When BaSnSr (Pnma) (600 K) is calculated with DFT (r2SCAN), the phonon frequency below which 50% of the heat is carried is 31 cm⁻¹ and the phonon frequency below which 90% of the heat is carried is 79 cm⁻¹.